NbLiTe$_{2}$ (P6$_{3}$/mmc), Zr substituting for Nb (ZrNb), substituted fraction x = 1/8; r²SCAN+D3(BJ)-ATM; substitution energy: -1.26 eV
Bi2Ge3O9 (P63/m), B substituting for Ge, 1 in 6; r²SCAN; substitution energy: 0.23 eV
Ti$_{4}$SiC$_{2}$S (P$\bar{6}$m2), B substituting for C (BC), substituted fraction x = 1/8; OFR2 (remark: doubtful: it includes the strain energy of another functional's geometry); substitution energy: 1.00 eV
ε-In$_{2}$S$_{3}$, Fe substituting for In (FeIn), substituted fraction x = 1/16; HSE; substitution energy: 0.61 eV
W$_{2}$NbC$_{3}$ (P$\bar{6}$m2), B substituting for C (BC) (next to 6 W), substituted fraction x = 1/12; optB88-vdW (remark: doubtful: it includes the strain energy of another functional's geometry); substitution energy: 0.89 eV
Al$_{3}$Ru$_{2}$ (I4/mmm), Cd substituting for Ru (CdRu), substituted fraction x = 1/10; PET-MAD-S 1.6 (machine-learned potential); substitution energy: 2.19 eV
tetragonal MoSrO$_{4}$, Ru substituting for Sr (RuSr), substituted fraction x = 1/4; optB88-vdW (remark: doubtful: it includes the strain energy of another functional's geometry); substitution energy: 9.51 eV
In$_{3}$La$_{9}$N$_{2}$ (P$\bar{3}$m1), C substituting for N (CN), substituted fraction x = 1/4; DFT-LDA (remark: doubtful: it includes the strain energy of another functional's geometry); substitution energy: 3.23 eV
In$_{2}$PSb (Pm), Cd substituting for In (CdIn) (site 4 of 6), substituted fraction x = 1/12; rev-vdW-DF2 (remark: doubtful); substitution energy: 0.41 eV
chalcopyrite InCuTe$_{2}$, Bi substituting for Cu (BiCu), substituted fraction x = 1/8; r²SCAN (remark: doubtful); substitution energy: 2.61 eV
thortveitite-type Sc$_{2}$Ge$_{2}$O$_{7}$ (C2/m), Te substituting for Ge (TeGe), substituted fraction x = 1/6; GGA-PBEsol; substitution energy: 3.46 eV
CuAl2-type FeGe$_{2}$, Re substituting for Ge (ReGe), substituted fraction x = 1/16; r²SCAN+rVV10 (remark: doubtful: it includes the strain energy of another functional's geometry); substitution energy: 1.33 eV
MgCr2Te4 (I41/amd), Zn substituting for Cr, 1 in 8; PET-OMat-S (machine-learned potential); substitution energy: 0.40 eV
Al$_{2}$CuAg (P3m1), In substituting for Al (InAl) (next to 3 Ag and 9 Al), substituted fraction x = 1/18; r²SCAN; substitution energy: 0.73 eV
Mg6Pt5Au (P2/m), Sn substituting for Mg (next to 2 Au, 4 Mg and 6 Pt), 1 in 12; rVV10 (remark: doubtful: it includes the strain energy of another functional's geometry); substitution energy: 1.34 eV
AlGaZnSe$_{3}$Te (P1), As substituting for Te (AsTe), substituted fraction x = 1/5; r²SCAN+D3(BJ)-ATM (remark: doubtful: it includes the strain energy of another functional's geometry); substitution energy: 1.15 eV